Task: estimate the HSE06+D3(BJ) result for ordered ZrS1.5Se0.5 [Pm].
Answer: computed smallest direct gap 0.773 eV